Simulation summary

[r2SCAN meta-GGA] La2NSeF in P21/m: density = 5.87 g/cm^3, formation energy ΔEcp relative to the most competing phases = -18 meV/atom, cohesive energy per atom = 5.96 eV per atom
[r2SCAN meta-GGA] As3CoMn2 in R-3m, no. 166: density = 6.68 g/cm^3, formation energy ΔEcp relative to the most competing phases = 28 meV/atom, cohesive energy per atom = 3.65 eV per atom, total DOS at the Fermi energy = 0.29 per eV per atom
[r²SCAN+U+rVV10] Cr3Fe2O12 in Pbcn, no. 60: density = 3.15 g/cm^3, formation energy ΔEcp relative to the most competing phases = 19 meV/atom
[r2SCAN meta-GGA] Al17Co7FeGe3 in Amm2, no. 38: density = 4.99 g/cm^3, formation energy ΔEcp relative to the most competing phases = 51 meV/atom, cohesive energy per atom = 4.26 eV per atom, total DOS at the Fermi energy = 0.23 per eV per atom
[r²SCAN+U] 2H-CuO2Y in P63/mmc, no. 194: density = 4.99 g/cm^3, formation energy ΔEcp relative to the most competing phases = 15 meV/atom
[r2SCAN meta-GGA] Fe3NiSi4 in R3: density = 6.50 g/cm^3, formation energy ΔEcp relative to the most competing phases = -10 meV/atom, cohesive energy per atom = 5.01 eV per atom, total DOS at the Fermi energy = 0.19 per eV per atom
[GGA-PBEsol] CoGeLa in P4/nmm, no. 129: density = 7.55 g/cm^3, total DOS at the Fermi energy = 0.46 per eV per atom
[r2SCAN meta-GGA] Be2O3Zn in Cmc21, no. 36: density = 4.44 g/cm^3, formation energy ΔEcp relative to the most competing phases = 21 meV/atom, cohesive energy per atom = 5.44 eV per atom
[r²SCAN+U] ordered CaHf0.5Ti0.5O3 in R3, no. 146: density = 5.22 g/cm^3, formation energy ΔEcp relative to the most competing phases = 46 meV/atom
[r2SCAN meta-GGA] C4Ti3V in Pm-3m, no. 221: density = 5.14 g/cm^3, formation energy ΔEcp relative to the most competing phases = 26 meV/atom, cohesive energy per atom = 7.01 eV per atom, total DOS at the Fermi energy = 0.29 per eV per atom
[r2SCAN meta-GGA] BaO6PV in P21/c, no. 14: density = 4.21 g/cm^3, formation energy ΔEcp relative to the most competing phases = -10 meV/atom, cohesive energy per atom = 5.84 eV per atom
[r2SCAN meta-GGA] Cs3I9Y2 in P63/mmc, no. 194: density = 4.21 g/cm^3, formation energy ΔEcp relative to the most competing phases = -2 meV/atom, cohesive energy per atom = 3.28 eV per atom